Compound & System & Theory & Remark & ¹⁷O C_Q [MHz] & Asymmetry parameter η of the electric field gradient tensor \\
\hline
amorphous InGaZnO$_4$ quenched at 3 K/ps & O atom (bonded to 2 In and 2 Zn; 3.35 Å from the defect) at an O vacancy (charge +2; the missing O was bonded to 1 Ga and 2 Zn; nearest metals Ga at 2.0 Å, Zn at 2.1 Å, Zn at 2.7 Å, Ga at 3.1 Å and Ga at 3.1 Å) & DFT-r2SCAN & such values missed their lab check; a learned potential made the glass; the structure isn't a minimum in HSE06; includes a lasting rearrangement of the glass & -2.36 & 0.89 \\